Calculated properties

At the a collision-limit estimate on ωB97M-V//PBE0-D3(BJ) with Lindemann falloff level, the gas-phase reaction CH3NCNCH3 → CH3NCN + CH3 (remark: not checked against measurements) shows a log10 of the upper limit to the rate constant in s⁻¹ at 300 °C in 100 Pa of N$_{2}$ of -8.3.
At the a collision-limit estimate on PBE0-D3(BJ) with Lindemann falloff level, the gas-phase reaction Al(C2H5)I2 → Al(C2H5)I + I (remark: not checked against measurements) shows a log10 of the upper limit to the rate constant in s⁻¹ at 300 °C in 100 Pa of N$_{2}$ of -13.0.
According to a collision-limit estimate on r²SCAN-D4//PBE0-D3(BJ) with Lindemann falloff, the gas-phase reaction Al(N(CH3)2)2(dmap) → Al(N(CH3)2)2 + dmap (dmap: 1-dimethylamino-2-propoxide) (remark: not checked against measurements) has a log10 of the upper limit to the rate constant in s⁻¹ at 300 °C in 100 Pa of N$_{2}$ of -25.4.
At the a collision-limit estimate on ωB97M-V//PBE0-D3(BJ) with Lindemann falloff level, the gas-phase reaction RuO3 → RuO2 + O (remark: not checked against measurements; unsure, as CCSD(T) disagrees; the products need a change of spin) shows a log10 of the upper limit to the rate constant in s⁻¹ at 300 °C in 100 Pa of N$_{2}$ of -21.3.
At the a collision-limit estimate on r²SCAN-D4//PBE0-D3(BJ) with Lindemann falloff level, the gas-phase reaction RhCl(PF3)2 → Rh(PF3)2 + Cl (remark: not checked against measurements) shows a log10 of the upper limit to the rate constant in s⁻¹ at 300 °C in 100 Pa of N$_{2}$ of -16.4.
At the a collision-limit estimate on CCSD(T)//PBE0-D3(BJ) with Lindemann falloff level, the gas-phase reaction CHCCHCCCHCHO → CHCCHCCCHCO + H (remark: not checked against measurements) shows a log10 of the upper limit to the rate constant in s⁻¹ at 300 °C in 100 Pa of N$_{2}$ of -11.8.
At the a collision-limit estimate on CCSD(T)//PBE0-D3(BJ) with Lindemann falloff level, the gas-phase reaction WF5 → WF4 + F (remark: not checked against measurements) shows a log10 of the upper limit to the rate constant in s⁻¹ at 300 °C in 100 Pa of N$_{2}$ of -23.7.
According to a collision-limit estimate on PBE0-D3(BJ) with Lindemann falloff, the gas-phase reaction Al(CH3CH(CH2)CH3)2I → Al(CH3CH(CH2)CH3)I + CH3CH(CH2)CH3 (remark: not checked against measurements) has a log10 of the upper limit to the rate constant in s⁻¹ at 300 °C in 100 Pa of N$_{2}$ of -7.3.
At the a collision-limit estimate on CCSD(T)//PBE0-D3(BJ) with Lindemann falloff level, the gas-phase reaction MoO2F → MoOF + O (remark: not checked against measurements) shows a log10 of the upper limit to the rate constant in s⁻¹ at 300 °C in 100 Pa of N$_{2}$ of -41.0.
At the a collision-limit estimate on CCSD(T)//PBE0-D3(BJ) with Lindemann falloff level, the gas-phase reaction CH3N(CH3)CH2CHCH2 → CH3N(CH3)CHCHCH2 + H (remark: not checked against measurements) shows a log10 of the upper limit to the rate constant in s⁻¹ at 300 °C in 100 Pa of N$_{2}$ of -13.1.
According to a collision-limit estimate on ωB97M-V//PBE0-D3(BJ) with Lindemann falloff, the gas-phase reaction SiH3Br → SiH2Br + H (remark: not checked against measurements) has a log10 of the upper limit to the rate constant in s⁻¹ at 300 °C in 100 Pa of N$_{2}$ of -20.6.
At the a collision-limit estimate on CCSD(T)//PBE0-D3(BJ) with Lindemann falloff level, the gas-phase reaction MoO3 → MoO2 + O (remark: not checked against measurements; a large T1 diagnostic) shows a log10 of the upper limit to the rate constant in s⁻¹ at 300 °C in 100 Pa of N$_{2}$ of -38.2.
At the a collision-limit estimate on ωB97M(2)//PBE0-D3(BJ) with Lindemann falloff level, the gas-phase reaction CH3 → CH2 + H (remark: not checked against measurements) shows a log10 of the upper limit to the rate constant in s⁻¹ at 300 °C in 100 Pa of N$_{2}$ of -30.3.
At the a collision-limit estimate on ωB97M(2)//PBE0-D3(BJ) with Lindemann falloff level, the gas-phase reaction Al(EtCp)(CH3)2 → Al(CH3)2 + EtCp (remark: not checked against measurements) shows a log10 of the upper limit to the rate constant in s⁻¹ at 300 °C in 100 Pa of N$_{2}$ of -10.9.
At the a collision-limit estimate on PBE0-D3(BJ) with Lindemann falloff level, the gas-phase reaction CH3N(CH3)CHCH2 → CH3NCHCH2 + CH3 (remark: not checked against measurements) shows a log10 of the upper limit to the rate constant in s⁻¹ at 300 °C in 100 Pa of N$_{2}$ of -6.9.
According to transition-state theory on PBE0-D3(BJ) with Lindemann falloff, the gas-phase reaction Hf(N(CH3)2)4 → Hf(CH3NCH2)(N(CH3)2)2 + HN(CH3)2 (remark: the same calculation in ωB97M-V missed its lab check on main-group rates; the saddle lies below the separated products) has a log10 of the upper limit to the rate constant in s⁻¹ at 300 °C in 100 Pa of N$_{2}$ of -3.6.
According to a collision-limit estimate on ωB97M(2)//PBE0-D3(BJ) with Lindemann falloff, the gas-phase reaction cyclo[CH2CH2CH2CH2CH2CH2CH2CH2] → cyclo[CH2CH2CH2CH2CH2CH2CH2CH] + H (remark: not checked against measurements) has a log10 of the upper limit to the rate constant in s⁻¹ at 300 °C in 100 Pa of N$_{2}$ of -18.5.
At the a collision-limit estimate on PBE0-D3(BJ) with Lindemann falloff level, the gas-phase reaction Co(acac)3 → Co(acac)2 + acac (acac: acetylacetonate) (remark: not checked against measurements; the products need a change of spin) shows a log10 of the upper limit to the rate constant in s⁻¹ at 300 °C in 100 Pa of N$_{2}$ of 6.8.
At the a collision-limit estimate on CCSD(T)//PBE0-D3(BJ) with Lindemann falloff level, the gas-phase reaction Al(N(CH3)2)2(acac) → Al(N(CH3)2)2 + acac (acac: acetylacetonate) (remark: not checked against measurements) shows a log10 of the upper limit to the rate constant in s⁻¹ at 300 °C in 100 Pa of N$_{2}$ of -29.6.
At the a collision-limit estimate on CCSD(T)//PBE0-D3(BJ) with Lindemann falloff level, the gas-phase reaction Ir(acac)(CO)2 → Ir(CO)2 + acac (acac: acetylacetonate) (remark: not checked against measurements; spin-orbit coupling is treated only roughly) shows a log10 of the upper limit to the rate constant in s⁻¹ at 300 °C in 100 Pa of N$_{2}$ of -19.4.
According to a collision-limit estimate on PBE0-D3(BJ) with Lindemann falloff, the gas-phase reaction TaI5 → TaI4 + I (remark: not checked against measurements) has a log10 of the upper limit to the rate constant in s⁻¹ at 300 °C in 100 Pa of N$_{2}$ of -0.6.
According to a collision-limit estimate on PBE0-D3(BJ) with Lindemann falloff, the gas-phase reaction Al(hfac)(CH3)2 → Al(CH3)2 + hfac (hfac: hexafluoroacetylacetonate) (remark: not checked against measurements) has a log10 of the upper limit to the rate constant in s⁻¹ at 300 °C in 100 Pa of N$_{2}$ of -30.6.
At the a collision-limit estimate on ωB97M-V//PBE0-D3(BJ) with Lindemann falloff level, the gas-phase reaction Hdmpd → CH3C(CH3)CHCCH2 + CH3 (Hdmpd: 2,4-dimethyl-1,3-pentadiene, dmpd: 2,4-dimethylpentadienyl) (remark: not checked against measurements) shows a log10 of the upper limit to the rate constant in s⁻¹ at 300 °C in 100 Pa of N$_{2}$ of -13.7.
At the a collision-limit estimate on ωB97M(2)//PBE0-D3(BJ) with Lindemann falloff level, the gas-phase reaction Al(CH3CH(CH2)CH3)2(CH3O) → Al(CH3CH(CH2)CH3)(CH3O) + CH3CH(CH2)CH3 (remark: not checked against measurements) shows a log10 of the upper limit to the rate constant in s⁻¹ at 300 °C in 100 Pa of N$_{2}$ of -9.8.
At the a collision-limit estimate on ωB97M-V//PBE0-D3(BJ) with Lindemann falloff level, the gas-phase reaction CH3CH(CH3)NCHCH3 → CH3CHCH3 + CH3CHN (remark: not checked against measurements) shows a log10 of the upper limit to the rate constant in s⁻¹ at 300 °C in 100 Pa of N$_{2}$ of -8.0.
At the a collision-limit estimate on r²SCAN-D4//PBE0-D3(BJ) with Lindemann falloff level, the gas-phase reaction CH3C(CH2)NC(CH3)NC(CH3)CH3 → CH3C(CH2)NCNC(CH3)CH3 + CH3 (remark: not checked against measurements) shows a log10 of the upper limit to the rate constant in s⁻¹ at 300 °C in 100 Pa of N$_{2}$ of -7.1.
At the a collision-limit estimate on ωB97M(2)//PBE0-D3(BJ) with Lindemann falloff level, the gas-phase reaction PtCl2 → PtCl + Cl (remark: not checked against measurements; spin-orbit coupling is treated only roughly; the program warned about an electronic state) shows a log10 of the upper limit to the rate constant in s⁻¹ at 300 °C in 100 Pa of N$_{2}$ of -19.6.
At the a collision-limit estimate on r²SCAN-D4//PBE0-D3(BJ) with Lindemann falloff level, the gas-phase reaction Al(CH3CH(CH2)CH3)2(iPr-amd) → Al(CH3CH(CH2)CH3)2 + iPr-amd (iPr-amd: N,N'-diisopropylacetamidinate) (remark: not checked against measurements) shows a log10 of the upper limit to the rate constant in s⁻¹ at 300 °C in 100 Pa of N$_{2}$ of -22.8.
At the a collision-limit estimate on r²SCAN-D4//PBE0-D3(BJ) with Lindemann falloff level, the gas-phase reaction CH2CHNH2 → CH2CHNH + H (remark: not checked against measurements) shows a log10 of the upper limit to the rate constant in s⁻¹ at 300 °C in 100 Pa of N$_{2}$ of -15.7.
At the transition-state theory on ωB97M(2)//PBE0-D3(BJ) with Lindemann falloff level, the gas-phase reaction Al(EtCp)I2 → AlHI2 + cyclo[C(CHCH3)CHCHCHCH] (remark: the same calculation in ωB97M-V missed its lab check on main-group rates; the saddle lies below the separated products; a bond opens before this saddle, over an unknown barrier) shows a log10 of the upper limit to the rate constant in s⁻¹ at 300 °C in 100 Pa of N$_{2}$ of -4.5.
At the a collision-limit estimate on ωB97M-V//PBE0-D3(BJ) with Lindemann falloff level, the gas-phase reaction Al(N(CH3)2)(C2H5)2 → Al(N(CH3)2)(C2H5) + C2H5 (remark: not checked against measurements) shows a log10 of the upper limit to the rate constant in s⁻¹ at 300 °C in 100 Pa of N$_{2}$ of -10.7.
At the a collision-limit estimate on ωB97M-V//PBE0-D3(BJ) with Lindemann falloff level, the gas-phase reaction Ni(dmap)2 → Ni(CH3NCH2CH(CH3)O)(dmap) + CH3 (dmap: 1-dimethylamino-2-propoxide) (remark: not checked against measurements; a ground state's spin is unsure) shows a log10 of the upper limit to the rate constant in s⁻¹ at 300 °C in 100 Pa of N$_{2}$ of -8.2.